[r2SCAN+U] NaCeIn2Br6 (R3): per-atom electron population of the occupied Br(4p) states = 5.4, occupied Br 4p band center relative to the valence band maximum = -2.34 eV
[r2SCAN+rVV10] K2AgNp2Se6 (P-1): per-atom electron population of the occupied K(3p) states = 6.0, per-atom electron population of the occupied Ag(4d) states = 9.8, per-atom electron population of the occupied Np(6d) states = 2.3, per-atom electron population of the occupied Np(5f) states = 3.9, per-atom electron population of the occupied Se(4p) states = 4.6
[r2SCAN+rVV10] C12H8CdN2O4S (P-421m): per-atom electron population of the occupied N(2p) states = 3.6, occupied N 2p band center relative to the valence band maximum = -4.55 eV, per-atom electron population of the occupied H(1s) states = 0.7, occupied H 1s band center relative to the valence band maximum = -6.30 eV, per-atom electron population of the occupied Cd(4d) states = 10, occupied Cd 4d band center relative to the valence band maximum = -6.07 eV
[r2SCAN+rVV10] CsKTiSeS2 (C2/m): per-atom electron population of the occupied Cs(5p) states = 6.0, occupied Cs 5p band center relative to the valence band maximum = -7.43 eV, per-atom electron population of the occupied K(3p) states = 6.0, occupied K 3p band center relative to the valence band maximum = -12.85 eV, per-atom electron population of the occupied Ti(3d) states = 2.7, occupied Ti 3d band center relative to the valence band maximum = -1.80 eV
[r2SCAN+rVV10] C22H18Br2N2O8 (C2/m): per-atom electron population of the occupied C(2p) states = 2.6, occupied C 2p band center relative to the valence band maximum = -4.79 eV, per-atom electron population of the occupied H(1s) states = 0.6, occupied H 1s band center relative to the valence band maximum = -6.32 eV, per-atom electron population of the occupied O(2p) states = 4.7, occupied O 2p band center relative to the valence band maximum = -3.36 eV
[r2SCAN] Pt2SnSb3 (Pm): per-atom electron population of the occupied Pt(5d) states = 9.0, DOS-weighted average of E − EF over occupied Pt 5d states = -3.97 eV, per-atom electron population of the occupied Sn(5s) states = 1.6, DOS-weighted average of E − EF over occupied Sn 5s states = -7.14 eV, per-atom electron population of the occupied Sn(5p) states = 2.5, DOS-weighted average of E − EF over occupied Sn 5p states = -3.06 eV
[r2SCAN] Y2Ir4Ga3Ge (P-4m2): per-atom electron population of the occupied Ga(4p) states = 2.2, DOS-weighted average of E − EF over occupied Ga 4p states = -3.60 eV, per-atom electron population of the occupied Ge(4s) states = 1.3, DOS-weighted average of E − EF over occupied Ge 4s states = -9.51 eV, per-atom electron population of the occupied Ge(4p) states = 2.7, DOS-weighted average of E − EF over occupied Ge 4p states = -4.22 eV
[r2SCAN] KBa4Ti5O14F (P4/mmm): per-atom electron population of the occupied K(3p) states = 6.0, occupied K 3p band center relative to the valence band maximum = -11.49 eV, per-atom electron population of the occupied Ba(5p) states = 5.9, occupied Ba 5p band center relative to the valence band maximum = -10.56 eV, per-atom electron population of the occupied Ti(3d) states = 2.0, occupied Ti 3d band center relative to the valence band maximum = -3.54 eV
[r2SCAN] NaLaRhH5 (P4/nmm): per-atom electron population of the occupied La(5d) states = 1.9, occupied La 5d band center relative to the valence band maximum = -2.89 eV, per-atom electron population of the occupied La(4f) states = 0.2, occupied La 4f band center relative to the valence band maximum = -2.55 eV, per-atom electron population of the occupied Rh(4d) states = 8.2, occupied Rh 4d band center relative to the valence band maximum = -3.56 eV
[r2SCAN] Rh6B3As (P21/m): per-atom electron population of the occupied Rh(4d) states = 8.2, DOS-weighted average of E − EF over occupied Rh 4d states = -2.96 eV, per-atom electron population of the occupied B(2p) states = 2.3, DOS-weighted average of E − EF over occupied B 2p states = -4.50 eV, per-atom electron population of the occupied As(4s) states = 1.6, DOS-weighted average of E − EF over occupied As 4s states = -12.46 eV
[r2SCAN+U] InVO(PO4) (P-1): per-atom electron population of the occupied P(3p) states = 1.0, occupied P 3p band center relative to the valence band maximum = -7.07 eV, per-atom electron population of the occupied O(2p) states = 5.0, occupied O 2p band center relative to the valence band maximum = -4.57 eV
[r2SCAN+rVV10] BaSnSb2 (I4/mcm): per-atom electron population of the occupied Ba(5p) states = 6.0, DOS-weighted average of E − EF over occupied Ba 5p states = -13.79 eV, per-atom electron population of the occupied Sn(5s) states = 1.4, DOS-weighted average of E − EF over occupied Sn 5s states = -7.67 eV, per-atom electron population of the occupied Sn(5p) states = 2.4, per-atom electron population of the occupied Sb(5s) states = 1.7
[r2SCAN] Fe5Ge3 (Cmcm): per-atom electron population of the occupied Fe(3d) states = 6.8, DOS-weighted average of E − EF over occupied Fe 3d states = -2.84 eV, per-atom electron population of the occupied Ge(4s) states = 1.4, DOS-weighted average of E − EF over occupied Ge 4s states = -10.01 eV, per-atom electron population of the occupied Ge(4p) states = 3.2, DOS-weighted average of E − EF over occupied Ge 4p states = -4.63 eV
[r2SCAN] Ra2GdSbO6 (Fm-3m): per-atom electron population of the occupied Gd(5d) states = 1.4, occupied Gd 5d band center relative to the valence band maximum = -2.47 eV, per-atom electron population of the occupied Gd(4f) states = 7.1, occupied Gd 4f band center relative to the valence band maximum = -2.00 eV, per-atom electron population of the occupied Sb(5s) states = 0.7, occupied Sb 5s band center relative to the valence band maximum = -7.14 eV
[r2SCAN] Ta2PtC (R-3m): per-atom electron population of the occupied Ta(5d) states = 3.8, DOS-weighted average of E − EF over occupied Ta 5d states = -3.80 eV, per-atom electron population of the occupied Pt(5d) states = 8.9, DOS-weighted average of E − EF over occupied Pt 5d states = -3.75 eV, per-atom electron population of the occupied C(2p) states = 3.3, DOS-weighted average of E − EF over occupied C 2p states = -5.32 eV
[r2SCAN] Y3RhPd2In2Sn (Amm2): per-atom electron population of the occupied In(5s) states = 1.1, DOS-weighted average of E − EF over occupied In 5s states = -5.83 eV, per-atom electron population of the occupied In(5p) states = 2.2, DOS-weighted average of E − EF over occupied In 5p states = -2.32 eV, per-atom electron population of the occupied Sn(5s) states = 1.3, DOS-weighted average of E − EF over occupied Sn 5s states = -7.84 eV
[r2SCAN] Y2PtCuAl4 (Amm2): per-atom electron population of the occupied Y(4d) states = 2.2, DOS-weighted average of E − EF over occupied Y 4d states = -2.45 eV, per-atom electron population of the occupied Pt(5d) states = 9.0, DOS-weighted average of E − EF over occupied Pt 5d states = -4.35 eV, per-atom electron population of the occupied Cu(3d) states = 9.7, DOS-weighted average of E − EF over occupied Cu 3d states = -3.85 eV
[r2SCAN] HfNbSi (Pnma): per-atom electron population of the occupied Hf(5d) states = 3.0, DOS-weighted average of E − EF over occupied Hf 5d states = -1.89 eV, per-atom electron population of the occupied Nb(4d) states = 4.4, DOS-weighted average of E − EF over occupied Nb 4d states = -1.83 eV, per-atom electron population of the occupied Si(3p) states = 3.0, DOS-weighted average of E − EF over occupied Si 3p states = -2.92 eV
[r2SCAN+U] Bi2NiTcO6 (P21/c): per-atom electron population of the occupied Tc(4d) states = 4.8, occupied Tc 4d band center relative to the valence band maximum = -3.59 eV, per-atom electron population of the occupied O(2p) states = 5.0, occupied O 2p band center relative to the valence band maximum = -4.07 eV
[r2SCAN] Y2Al3 (Cmce): per-atom electron population of the occupied Y(4d) states = 2.0, DOS-weighted average of E − EF over occupied Y 4d states = -1.55 eV, per-atom electron population of the occupied Al(3p) states = 2.4, DOS-weighted average of E − EF over occupied Al 3p states = -2.58 eV
[r2SCAN+U+rVV10] RbCrSn2Cl8 (P-1): per-atom electron population of the occupied Sn(5p) states = 1.4, per-atom electron population of the occupied Cl(3p) states = 5.5, occupied Cl 3p band center relative to the valence band maximum = -2.54 eV
[r2SCAN+rVV10] Ba2Au3InSb4 (P-4m2): per-atom electron population of the occupied Ba(5p) states = 6.0, DOS-weighted average of E − EF over occupied Ba 5p states = -14.27 eV, per-atom electron population of the occupied Au(5d) states = 9.7, DOS-weighted average of E − EF over occupied Au 5d states = -4.93 eV, per-atom electron population of the occupied In(5s) states = 1.4, DOS-weighted average of E − EF over occupied In 5s states = -5.70 eV
[r2SCAN+rVV10] Tl2ZrI4Cl2 (C2/m): per-atom electron population of the occupied Tl(6s) states = 2.0, occupied Tl 6s band center relative to the valence band maximum = -4.08 eV, per-atom electron population of the occupied Tl(6p) states = 0.8, per-atom electron population of the occupied Zr(4d) states = 2.5, per-atom electron population of the occupied I(5p) states = 5.2, occupied I 5p band center relative to the valence band maximum = -1.40 eV
[r2SCAN] Ti4IrZn3 (P4/mmm): per-atom electron population of the occupied Ti(3d) states = 3.1, DOS-weighted average of E − EF over occupied Ti 3d states = -1.97 eV, per-atom electron population of the occupied Ir(5d) states = 8.0, DOS-weighted average of E − EF over occupied Ir 5d states = -3.76 eV, per-atom electron population of the occupied Zn(3d) states = 9.9, DOS-weighted average of E − EF over occupied Zn 3d states = -7.63 eV